First-principles data

## Co4 Pd1 Pt3 [C2/m, No. 12]
r2SCAN + spin-orbit coupling results
magnetic anisotropy constant: 2.75 MJ/m³
magnetic anisotropy energy: 0.46 meV per magnetic atom
magnetic anisotropy field: 6.8 T
magnetic hardness parameter: 1.83
bound on the energy product: 206 kJ/m³

## Au1 Y2 Zn1 [P4/mmm, No. 123]
r2SCAN results
field gradient Vzz (Au): -8.92 ×10²¹ V/m²
field gradient's asymmetry (Au): 0.00
quadrupole coupling size (Au): 118 MHz
highest NQR line (Au): 59.0 MHz

## neptunyl(VI) fluoride [R3̄m, No. 166]
r2SCAN+rVV10 results
band centre from the valence band top (filled shells, F 2p): -4.02 eV

## LiFeBr4 [I-4]
r2SCAN + spin-orbit coupling results
orbital moments (spins along [0 1 0.94], Fe): 0.065 μB
orbital moments (spins along [0 1 0.94], Br): 0.014 μB
orbital moments (spins along [1 −0.01 0], Fe): 0.065 μB
orbital moments (spins along [1 −0.01 0], Br): 0.014 μB

## Br6 Cr1 In2 Sn1 [P1̄, No. 2]
r2SCAN+U+rVV10 results
hole mass (at 14° from [1−1−1]): 3.2 m_e
hole mass (at 25° from [11−1]): 6.7 m_e
hole mass (at 27° from the normal to the bc plane): 23 m_e

## rubidium tetrabromoaurate [P2₁/c, No. 14], free holes
HSE06 + spin-orbit coupling results
Seebeck coefficient at 900 K (doping 1e+18 per cm³): 830 μV/K
Seebeck coefficient at 900 K (doping 1e+19 per cm³): 632 μV/K
Seebeck coefficient at 900 K (doping 1e+20 per cm³): 433 μV/K
Seebeck coefficient at 900 K (doping 1e+21 per cm³): 235 μV/K

## Cu1 Nb3 O8 [P2₁/c, No. 14], Cuᵢ center
DD-RSH-CAM results
remark: further charges may be stable
transition level above valence band (+1/0): 2.02 eV
transition level below conduction band (+1/0): 0.52 eV

## weberite-type Y₃TaO₇ [C222₁, No. 20], Fe(Ta) center, optimal growth conditions for forming the defect
r2SCAN with HSE06 band edges results
remark: further charges may be stable
formation energy with Fermi level in mid gap: -0.33 eV

## Fe2 I7 Rb2 [Cm, No. 8]
r2SCAN+U+rVV10 results
calculated least direct gap: 1.46 eV
calculated band gap with spin-orbit coupling: 1.30 eV

## sodium thioarsenite [P2₁3, No. 198], Asᵢ center
r2SCAN with HSE06 band edges results
remark: further charges may be stable
transition level above valence band (+3/+1): 0.15 eV
transition level below conduction band (+3/+1): 3.28 eV

## calcium nickel nitride [P4/mmm, No. 123]
r2SCAN results
elastic constant (C11): 161 GPa
elastic constant (C12): 56.0 GPa
elastic constant (C13): 35.0 GPa
elastic constant (C33): 500 GPa
elastic constant (C44): 31.7 GPa
elastic constant (C66): 70.2 GPa

## In2 Ir1 O6 [P4₂/mnm, No. 136]
r2SCAN results
rms displacement along one axis at 298 K (In): 0.070 Å
rms displacement along one axis at 298 K (Ir): 0.054 Å
rms displacement along one axis at 298 K (O): 0.083 Å